bare β-Si3N4(0001), Ru atom (bonded to 7 C, and to N and Si of the surface) of intact adsorbed Ru(EtCp)2, coverage 0.67 per nm²
functional: r2SCAN+rVV10
remark: the surface is metastable, as it has a lower form; partly dissociated, with a bond stretched by over 18%
shortest Ru–C bond length: 2.12 angstrom
max. Ru-C bond distance: 2.45 angstrom
ruthenium–nitrogen bond distance to the surface: 2.18 angstrom
ruthenium–silicon bond distance to the surface: 2.36 angstrom
z − z(top heavy atom of the adsorbate-free surface): 1.5 angstrom

La₂O₃(s) (P-3m1), etch reaction 1/2 La2O3(s) + 3 HCl(g) + CO(g) → LaCl3(CO)(g) + 1.5 H2O(g)
functional: ωB97M-V//r2SCAN+rVV10
remark: only r2SCAN+rVV10 has a lab check's verdict
net reaction energy per atom removed: 0.19 eV

β-Ga2O3 (C2/m), C on O's site next to Fe on Ga's site, charge +3, spin 2, on the Ga site with 6 O at a mean 2.00 Å and the O site with 3 Ga at a mean 1.87 Å, about Cs symmetry, nucleus: C with 3 O at 1.29 Å and 1 Fe at 2.49 Å, part of the defect, 2.49 Å from the atom with the most spin
functional: hybrid DFT (HSE06)
¹³C Fermi contact term a: -0.68 MHz
b(¹³C) (where A∥ = a + 2b): 0.95 MHz
atomic spin population (Voronoi partitioning): -0.001 electrons
s-projected spin magnetization within the atom's PAW sphere: -0.001 electrons
atomic p spin population ρ_p (PAW sphere): -0.006 electrons

quartz (SiO₂) (#154), Al_Si-Ge_Si complex, net spin 1 μB at charge 0 and 0 μB at charge -1
functional: HISS
remark: such values missed their lab check
lattice relaxation energy in charge state 0, starting from the relaxed structure of charge state -1: 1.27 eV
dimensionless Huang–Rhys coupling constant S for the defect relaxing in charge state 0 from its charge -1 geometry: 28
ħω_eff, charge state q = 0, along the 0/-1 configuration coordinate: 38 meV
lattice relaxation energy in charge state -1, starting from the relaxed structure of charge state 0: 1.68 eV
dimensionless Huang–Rhys coupling constant S for the defect relaxing in charge state -1 from its charge 0 geometry: 31
ħω_eff, charge state q = -1, along the 0/-1 configuration coordinate: 48 meV

SiH₂Cl₂ adsorbed on silicon-terminated Mo₃Si(110) after deposition of 8.9 at./nm² of silicon, 1.35 nm² cell
functional: RPBE//rev-vdW-DF2
remark: the same calculation in rev-vdW-DF2 missed its lab check on clean surfaces; an adsorbed state may be short-lived; it binds differently on the clean surface
change in adsorbate binding energy from the clean surface (positive = weakened, negative = strengthened): 0.98 eV

I-doped wurtzite CdS (P6₃mc) with I on 2.78% of the S sites (5.5×10²⁰ cm⁻³), periodic array of neutral dopants, at the undoped r2SCAN+rVV10 lattice, no spin-orbit coupling
functional: LAK on r2SCAN geometries
remark: not checked against measurements
E_F − E_C: 0.881 eV

unsupported (100) nanosheet comprising 6 cationic layers of antipolar Pbca-HfO₂, indexed on a 10.0 × 5.2 × 5.0 Å cell, with 1 HF taken up on each face per 26 Å² cell
functional: r2SCAN+rVV10
remark: not checked against measurements; the bare film is only metastable; sensitive to the arrangement of H
ionization potential change ΔI compared with the bare slab (bulk valence band top to vacuum level, both faces averaged): 0.43 eV

pristine α-Al₂O₃(0001), band of the antisymmetric Si-C stretch of CH3 bonded to Si (mixed with the rock of CH3 bonded to Si; skeletal bend at Si bonded to two C, N and O; the higher in wavenumber of 2 such; one mode per cell) at the reacting site after the step SiMe2(NMe2)2 → SiMe2(NMe2)* + NMe2*, 1.4 nm² cell
functional: r2SCAN+rVV10
remark: other bonds also changed, which the equation doesn't show; the product may have lower forms
⟨d⟩ of the stretching bonds: 1.839 angstrom
bond-projected interatomic force constant in Cartesian coordinates: 16.1 eV/Å²
participation of the named motion in the band: 44 %

monoclinic ZrO2 (P21/c), F on O's site next to Ti on Zr's site, charge 0, spin 1/2, on the O site with 3 Zr at a mean 2.09 Å, about C1 symmetry, nucleus: O with 1 Ti at 2.08 Å and 3 Zr at 2.14 to 2.24 Å, 2.08 Å from the atom with the most spin
functional: hybrid DFT (HSE06)
remark: the sign means little, as η is near 1
e²qQ/h for ¹⁷O: -0.77 MHz
asymmetry parameter η: 0.94

O vacancy near the amorphous SiO₂/amorphous InGaZnO₄ interface, 0.8 Å into the amorphous InGaZnO4 from interface 1, total charge +2, reaction: among the atoms of H in the O vacancy + H on a nearby anion, a step that breaks Zn-O, Zn-O, O-H and Si-H and forms Ga-O, Zn-O, Zn-O, O-H and Si-H
functional: r2SCAN + transition-state theory with a kT/h prefactor
remark: one path at one site in one model; a more direct path may be much lower; an end point may not be fully relaxed; only one step of a longer route, starting from an intermediate; not checked against measurements
zero-point-corrected log10 of the reverse reaction rate in s⁻¹ at 125 °C: 4.0
zero-point-corrected log10 of the reverse reaction rate in s⁻¹ at 400 °C: 7.8

amorphous Al₂O₃ on an amorphous InGaZn₄O₇ substrate, Al atom (bonded to 4 O at 1.70 to 1.80 Å; 2.7 Å from the defect's centre; 1.4 Å into the amorphous InGaZn4O7 from the interface) at an O vacancy with added N (charge +2; spin moment 1 μB; 0.6 Å into the amorphous InGaZn4O7 from the interface) in a stack
functional: hybrid DFT (HSE06)
remark: one small model of the interface; includes a wider rearrangement of the stack
ground-state intrinsic atomic orbital (IAO) charge on the aluminum atom: 1.25 e

wurtzite ZnO (P63mc), Ag on Zn's site next to F on O's site, in its lowest form at each charge
functional: DD-r2SCAN
remark: not checked against measurements
(+/0) CTL above the VBM: 1.12 eV
pressure dependence of the (+1/0) level above E_V, d(E_T − E_V)/dP: -1 meV/GPa
rate of change with pressure of E_C − E_T for the (+1/0) level: 17 meV/GPa

the reaction Ir(MeCp)(cod)* → Ir(cyclo[C(CH2)CHCHCHCH])(cod)* + H* on Ir(211) precovered with 7.7 NH per nm², 1.82 nm² cell, cod: 1,5-cyclooctadiene
functional: harmonic transition-state theory on RPBE//rev-vdW-DF2
remark: may be too fast, as any rise to the separated fragments isn't counted
log10 of the reactive sticking probability at 300 °C, assuming no blocking by the layer: -21.2

Pt_i in amorphous Si₂N₂O, charge 0, mean over cells' lowest sites
functional: DD-PBE0 on r2SCAN geometries
remark: not checked against measurements; a learned potential made the glass; the guest binds to a flaw of the glass in some cells
formation energy with μ_Pt set to the energy of an isolated Pt atom: -3.47 eV

Mo (Im-3m), Cu-N pair (Cu on Mo's site and interstitial N), 108-site supercell, 1.92 Å apart, sharing 4 host neighbours, N beside 5 Mo
functional: DFT (r2SCAN)
remark: not checked against measurements; the interaction reaches far, so further shells and periodic images may matter
binding energy (positive for attraction): 0.806 eV

P42/nmc tetragonal ZrO₂, Nd on 6.25% of cation sites, compensating O vacancies on 1.56% of O sites, clamped to the polar phase's (111) plane at -2% biaxial strain, in its own lowest orientation, one quasi-random Zr30Nd2O63 cell
functional: r2SCAN+rVV10
remark: not checked against measurements
minimum pseudocubic lattice parameter: 5.090 angstrom
intermediate pseudocubic lattice parameter: 5.121 angstrom
longest pseudocubic lattice parameter: 5.183 angstrom